Calculated properties

* amorphous In-Zn oxide (In:Zn = 5:1), O atom (bonded to 4 In at 2.13 to 2.26 Å), defect-free, quenched sample 3: DFT (r2SCAN) (remark: such values missed their lab check; a learned potential made the glass) nuclear quadrupole coupling constant C_Q of ¹⁷O 2.54 MHz, ηQ 0.41
* non-crystalline Ga-Zn oxide of metal composition Ga:Zn = 2:1, O atom (bonded to 2 Ga and 1 Zn; 2.94 Å from the defect) at an O vacancy holding two H (charge +2; as one H on metal and a hydroxyl; the missing O was bonded to 2 Ga and 1 Zn; nearest metals Ga at 1.8 Å, Ga at 1.9 Å, Zn at 3.2 Å, Ga at 3.4 Å and Ga at 3.5 Å): HSE06 on r²SCAN geometries (remark: such values missed their lab check; a learned potential made the glass) nuclear quadrupole coupling constant C_Q of ¹⁷O 5.62 MHz
* amorphous In-Zn oxide (In:Zn = 1:2), O atom (bonded to 1 In and 2 Zn; 3.77 Å from the defect) at interstitial H (charge +1; as a hydroxyl; nearest metals Zn at 2.4 Å, Zn at 2.5 Å, In at 2.7 Å, In at 2.7 Å and Zn at 3.0 Å): HSE06 on r²SCAN geometries (remark: such values missed their lab check; a learned potential made the glass) nuclear quadrupole coupling constant C_Q of ¹⁷O 5.41 MHz
* non-crystalline In-Ga oxide of metal composition In:Ga = 1:5, O atom (bonded to 3 Ga; 3.98 Å from the defect) at interstitial H (charge -1; as a hydroxyl; nearest metals Ga at 2.2 Å, Ga at 2.3 Å, In at 2.7 Å, Ga at 3.3 Å and Ga at 3.6 Å): HSE06 on r²SCAN geometries (remark: such values missed their lab check; a learned potential made the glass; the structure isn't a minimum in HSE06; it may ionize in a larger cell; metals trap two of the electrons, and in HSE06 such forms are almost never as stable as charge +1) nuclear quadrupole coupling constant C_Q of ¹⁷O 5.40 MHz
* non-crystalline In-Zn oxide of metal composition In:Zn = 1:5, O atom (bonded to 1 In and 3 Zn; 2.98 Å from the defect) at an O vacancy holding one H (charge +1; as H on metal; the missing O was bonded to 2 In and 2 Zn; nearest metals Zn at 1.9 Å, In at 2.2 Å, In at 2.4 Å, Zn at 2.7 Å and Zn at 3.6 Å): HSE06 on r²SCAN geometries (remark: such values missed their lab check; a learned potential made the glass) nuclear quadrupole coupling constant C_Q of ¹⁷O 2.15 MHz
* amorphous InGaZnO_x (In/Ga/Zn molar ratio 3/1/1), O atom (bonded to 3 In and 1 Ga; 3.02 Å from the defect) at an O vacancy holding one H (charge -1; as H on metal; the missing O was bonded to 4 In; nearest metals In at 2.2 Å, In at 2.3 Å, In at 2.5 Å, In at 2.6 Å and Ga at 3.5 Å): HSE06 on r²SCAN geometries (remark: such values missed their lab check; a learned potential made the glass; it may ionize in a larger cell; metals trap two of the electrons, and in HSE06 such forms are almost never as stable as charge +1; the sign means little, as η is near 1) nuclear quadrupole coupling constant C_Q of ¹⁷O -0.89 MHz
* amorphous In-Ga-Zn oxide (In:Ga:Zn = 4:1:1), O atom (bonded to 2 In and 1 Zn; to 2 In and 1 Ga without the defect; 1.54 Å from the defect) at an O vacancy (charge +2; the missing O was bonded to 2 In and 1 Zn; nearest metals Zn at 1.9 Å, In at 1.9 Å, In at 2.3 Å, In at 3.1 Å and In at 3.2 Å): DFT (r2SCAN) (remark: such values missed their lab check; a learned potential made the glass; the sign means little, as η is near 1) nuclear quadrupole coupling constant C_Q of ¹⁷O 5.10 MHz, ηQ 0.97
* a-Ga2O3, O atom (bonded to 3 Ga; 2.82 Å from the defect) at an O vacancy holding one H (charge +1; as H on metal; the missing O was bonded to 3 Ga; nearest metals Ga at 1.9 Å, Ga at 2.2 Å, Ga at 2.2 Å, Ga at 3.2 Å and Ga at 3.4 Å): DFT (r2SCAN) (remark: such values missed their lab check; a learned potential made the glass) nuclear quadrupole coupling constant C_Q of ¹⁷O 5.63 MHz, ηQ 0.40
* amorphous InGaZnO_x (In/Ga/Zn molar ratio 1/4/1), O atom (bonded to 3 Ga; 3.83 Å from the defect) at interstitial H (charge -1; as a hydroxyl; nearest metals Zn at 2.4 Å, Ga at 2.5 Å, In at 2.6 Å, Zn at 2.7 Å and Zn at 2.7 Å): HSE06 on r²SCAN geometries (remark: such values missed their lab check; a learned potential made the glass; it may ionize in a larger cell; metals trap two of the electrons, and in HSE06 such forms are almost never as stable as charge +1) nuclear quadrupole coupling constant C_Q of ¹⁷O 3.87 MHz
* non-crystalline In-Ga oxide of metal composition In:Ga = 2:1, O atom (bonded to 3 In; 3.84 Å from the defect) at an O vacancy (charge 0; the missing O was bonded to 2 In and 1 Ga; nearest metals Ga at 1.6 Å, In at 1.9 Å, In at 2.6 Å, Ga at 3.1 Å and In at 3.6 Å): HSE06 on r²SCAN geometries (remark: such values missed their lab check; a learned potential made the glass) nuclear quadrupole coupling constant C_Q of ¹⁷O 6.98 MHz
* non-crystalline Ga-Zn oxide of metal composition Ga:Zn = 1:1, O atom (bonded to 2 Ga and 1 Zn; 3.86 Å from the defect) at an O vacancy holding one H (charge -1; as H on metal; the missing O was bonded to 2 Ga and 1 Zn; nearest metals Zn at 1.7 Å, Ga at 1.9 Å, Zn at 2.5 Å, Zn at 3.0 Å and Ga at 3.1 Å): HSE06 on r²SCAN geometries (remark: such values missed their lab check; a learned potential made the glass; metals trap two of the electrons; includes a lasting rearrangement of the glass) nuclear quadrupole coupling constant C_Q of ¹⁷O 6.27 MHz
* non-crystalline In-Ga oxide of metal composition In:Ga = 1:1, O atom (bonded to 2 In and 1 Ga; 2.82 Å from the defect) at interstitial H (charge -1; as a hydroxyl; nearest metals Ga at 2.4 Å, In at 2.5 Å, In at 2.6 Å, Ga at 2.6 Å and Ga at 2.8 Å): DFT (r2SCAN) (remark: such values missed their lab check; a learned potential made the glass; it may ionize in a larger cell; metals trap two of the electrons, and in HSE06 such forms are almost never as stable as charge +1; includes a lasting rearrangement of the glass) nuclear quadrupole coupling constant C_Q of ¹⁷O 5.32 MHz, ηQ 0.46
* amorphous In-Ga-Zn oxide (In:Ga:Zn = 1:3:6), O atom (bonded to 4 Zn; 3.04 Å from the defect) at an O vacancy (charge 0; the missing O was bonded to 2 Ga and 2 Zn; nearest metals Ga at 1.5 Å, Zn at 1.6 Å, Zn at 2.3 Å, Ga at 2.7 Å and Ga at 3.5 Å): LAK on r²SCAN geometries (remark: such values missed their lab check; a learned potential made the glass) nuclear quadrupole coupling constant C_Q of ¹⁷O 1.39 MHz
* low-density a-InGaZnO4 (ρ = 4.75 g/cm³), O atom (bonded to 2 In and 1 Ga; 3.32 Å from the defect) at an O vacancy holding one H (charge +1; as H on metal; the missing O was bonded to 2 In and 1 Ga; nearest metals Ga at 1.7 Å, In at 2.2 Å, In at 2.3 Å, Ga at 3.0 Å and Zn at 3.1 Å): DFT (r2SCAN) (remark: such values missed their lab check; a learned potential made the glass; the sign means little, as η is near 1) nuclear quadrupole coupling constant C_Q of ¹⁷O -4.45 MHz, ηQ 0.99
* a-In2O3, O atom (bonded to 4 In; 3.69 Å from the defect) at interstitial H (charge -1; as H on metal; nearest metals In at 1.8 Å, In at 2.0 Å, In at 2.9 Å, In at 3.1 Å and In at 3.1 Å): LAK on r²SCAN geometries (remark: such values missed their lab check; a learned potential made the glass; usually not the lowest form at this charge; includes a lasting rearrangement of the glass) nuclear quadrupole coupling constant C_Q of ¹⁷O 1.46 MHz
* amorphous InGaZnO_x (In/Ga/Zn molar ratio 1/1/2), O atom (bonded to 2 In and 2 Zn; 3.58 Å from the defect) at interstitial H (charge -1; as a hydroxyl; nearest metals Ga at 2.3 Å, Ga at 2.4 Å, In at 2.8 Å, In at 2.8 Å and Zn at 2.9 Å): DFT (r2SCAN) (remark: such values missed their lab check; a learned potential made the glass; it may ionize in a larger cell; metals trap two of the electrons, and in HSE06 such forms are almost never as stable as charge +1; includes a lasting rearrangement of the glass) nuclear quadrupole coupling constant C_Q of ¹⁷O 2.27 MHz, ηQ 0.37
* amorphous Ga-Zn oxide (Ga:Zn = 5:1), O atom (bonded to 3 Ga; 3.34 Å from the defect) at an O vacancy holding one H (charge +1; as H on metal; the missing O was bonded to 2 Ga and 1 Zn; nearest metals Ga at 1.6 Å, Zn at 2.3 Å, Ga at 2.8 Å, Ga at 2.8 Å and Ga at 3.2 Å): DFT (r2SCAN) (remark: such values missed their lab check; a learned potential made the glass) nuclear quadrupole coupling constant C_Q of ¹⁷O 5.47 MHz, ηQ 0.50
* amorphous In-Ga-Zn oxide (In:Ga:Zn = 1:2:1), O atom (bonded to 1 In and 2 Ga; 2.54 Å from the defect) at interstitial H (charge -1; as H on metal; nearest metals Ga at 1.6 Å, Ga at 2.7 Å, Ga at 2.9 Å, Zn at 3.2 Å and Zn at 3.4 Å): HSE06 on r²SCAN geometries (remark: such values missed their lab check; a learned potential made the glass; usually not the lowest form at this charge) nuclear quadrupole coupling constant C_Q of ¹⁷O 5.43 MHz
* non-crystalline In-Ga oxide of metal composition In:Ga = 1:2, O atom (bonded to 2 In and 1 Ga; 3.95 Å from the defect) at interstitial H (charge +1; as a hydroxyl; nearest metals Ga at 2.5 Å, Ga at 2.7 Å, Ga at 2.7 Å, In at 2.7 Å and Ga at 3.3 Å): HSE06 on r²SCAN geometries (remark: such values missed their lab check; a learned potential made the glass) nuclear quadrupole coupling constant C_Q of ¹⁷O 5.71 MHz
* non-crystalline In-Zn oxide of metal composition In:Zn = 2:1, O atom (bonded to 3 In and 1 Zn; 3.94 Å from the defect) at interstitial H (charge -1; as a hydroxyl; nearest metals Zn at 2.1 Å, Zn at 2.4 Å, In at 2.7 Å, In at 2.8 Å and In at 2.9 Å): HSE06 on r²SCAN geometries (remark: such values missed their lab check; a learned potential made the glass; it may ionize in a larger cell; metals trap two of the electrons, and in HSE06 such forms are almost never as stable as charge +1) nuclear quadrupole coupling constant C_Q of ¹⁷O -1.99 MHz
* amorphous In-Ga-Zn oxide (In:Ga:Zn = 2:1:3), O atom (bonded to 3 Zn; 3.04 Å from the defect) at interstitial H (charge -1; as a hydroxyl; nearest metals Zn at 2.1 Å, Zn at 2.3 Å, Zn at 2.4 Å, In at 2.5 Å and In at 2.7 Å): DFT (r2SCAN) (remark: such values missed their lab check; a learned potential made the glass; the structure isn't a minimum in HSE06; metals trap two of the electrons, and in HSE06 such forms are almost never as stable as charge +1; includes a lasting rearrangement of the glass) nuclear quadrupole coupling constant C_Q of ¹⁷O 4.73 MHz, ηQ 0.48
* amorphous InGaZnO_x (In/Ga/Zn molar ratio 2/3/1), O atom (bonded to 2 In, 1 Ga and 1 Zn at 1.93 to 2.21 Å), pristine, quenched model 3: DFT (r2SCAN) (remark: such values missed their lab check; a learned potential made the glass) nuclear quadrupole coupling constant C_Q of ¹⁷O 2.32 MHz, ηQ 0.69
* amorphous InGaZnO_x (In/Ga/Zn molar ratio 3/2/1), O atom (bonded to 1 In, 1 Ga and 2 Zn; 3.01 Å from the defect) at interstitial H (charge -1; as a hydroxyl; nearest metals Ga at 2.4 Å, Ga at 2.5 Å, In at 2.6 Å, In at 2.9 Å and Ga at 3.3 Å): LAK on r²SCAN geometries (remark: such values missed their lab check; a learned potential made the glass; metals trap two of the electrons, and in HSE06 such forms are almost never as stable as charge +1) nuclear quadrupole coupling constant C_Q of ¹⁷O -2.29 MHz
* non-crystalline In-Zn oxide of metal composition In:Zn = 1:3, O atom (bonded to 1 In and 2 Zn; to 1 In and 3 Zn without the defect; 1.47 Å from the defect) at interstitial H (charge +1; as a hydroxyl; nearest metals Zn at 2.4 Å, Zn at 2.4 Å, Zn at 2.5 Å, Zn at 2.5 Å and In at 3.0 Å): DFT (r2SCAN) (remark: such values missed their lab check; a learned potential made the glass; includes a lasting rearrangement of the glass) nuclear quadrupole coupling constant C_Q of ¹⁷O -2.75 MHz, ηQ 0.83
* non-crystalline Ga-Zn oxide of metal composition Ga:Zn = 1:5, O atom (bonded to 1 Ga and 3 Zn; 3.58 Å from the defect) at an O vacancy with one H 2.4 Å away (charge -1; as H on metal; the missing O was bonded to 4 Zn; the metals nearest to the vacant site are Zn at 1.6 Å, Zn at 1.6 Å, Zn at 1.8 Å, Zn at 2.3 Å and Zn at 3.2 Å): DFT (r2SCAN) (remark: such values missed their lab check; a learned potential made the glass; the structure isn't a minimum in HSE06; it may ionize in a larger cell; metals trap two of the electrons, and in HSE06 such forms are almost never as stable as charge +1) nuclear quadrupole coupling constant C_Q of ¹⁷O -2.55 MHz, ηQ 0.30
* amorphous InGaZnO_x (In/Ga/Zn molar ratio 5/1/3), O atom (bonded to 1 In, 1 Ga and 2 Zn; 3.05 Å from the defect) at an O vacancy with one H 3.0 Å away (charge -1; as H on metal; the missing O was bonded to 1 Ga and 2 Zn; the metals nearest to the vacant site are Ga at 1.6 Å, Zn at 1.7 Å, Zn at 2.0 Å, Zn at 3.0 Å and Zn at 3.2 Å): HSE06 on r²SCAN geometries (remark: such values missed their lab check; a learned potential made the glass; it may ionize in a larger cell; metals trap two of the electrons, and in HSE06 such forms are almost never as stable as charge +1) nuclear quadrupole coupling constant C_Q of ¹⁷O 2.38 MHz
* amorphous InGaZnO_x (In/Ga/Zn molar ratio 2/1/1), O atom (bonded to 1 In and 2 Ga at 1.85 to 2.20 Å), pristine, quenched model 8: HSE06 on r²SCAN geometries (remark: such values missed their lab check; a learned potential made the glass) nuclear quadrupole coupling constant C_Q of ¹⁷O 5.98 MHz
* non-crystalline In-Zn oxide of metal composition In:Zn = 1:1, O atom (bonded to 1 In and 2 Zn; 2.67 Å from the defect) at interstitial H (charge -1; as H on metal; nearest metals Zn at 1.6 Å, In at 2.0 Å, In at 2.7 Å, Zn at 2.7 Å and Zn at 2.8 Å): DFT (r2SCAN) (remark: such values missed their lab check; a learned potential made the glass; usually not the lowest form at this charge; includes a lasting rearrangement of the glass) nuclear quadrupole coupling constant C_Q of ¹⁷O 5.41 MHz, ηQ 0.47
* amorphous InGaZnO_x (In/Ga/Zn molar ratio 1/3/2), O atom (bonded to 1 In, 2 Ga and 1 Zn; 3.05 Å from the defect) at an O vacancy (charge 0; the missing O was bonded to 1 In and 2 Zn; nearest metals Zn at 1.8 Å, In at 1.8 Å, Zn at 1.8 Å, In at 3.4 Å and In at 3.4 Å): DFT (r2SCAN) (remark: such values missed their lab check; a learned potential made the glass) nuclear quadrupole coupling constant C_Q of ¹⁷O -1.02 MHz, ηQ 0.46